Q: What does r²SCAN+D3(BJ) give for a neutral Mg-on-Sn antisite defect (site 1 of 2) in CsRbMgSn [Amm2, orthorhombic] (32-atom cell, from the pure elements)?
A: The energy of formation is 2.16 eV.

Q: What does PET-MAD-S 1.6 (machine-learned potential) give for a neutral native Pd interstitial in IrPd₃Ni₄Si₈ [Cm, monoclinic] (32-atom cell, from the pure elements)?
A: The energy of formation is 0.08 eV.

Q: What does vdW-DF3-opt1 give for a neutral vacancy on the Ag sublattice in Au₉Ag₂Sn [P4/mmm, tetragonal] (24-atom cell, from the pure elements) (remark: doubtful: it includes the strain energy of another functional's geometry)?
A: The energy of formation is 0.87 eV.

Task: estimate the HSE06 result for a neutral vacancy on the Cr sublattice in Ta₂CrFe₃ [R3̄m, rhombohedral] (24-atom cell, from the pure elements) (remark: doubtful: it includes the strain energy of another functional's geometry).
Answer: energy of formation 1.56 eV